1T-tin disulfide, -0.75% biaxial strain in the (0001) plane / LDA / mean electron mass 0.35 m_e
Co-Al compound CoAl₃ (space group P4/mmm, no. 123) / PBE / volume 14.3 Å³/atom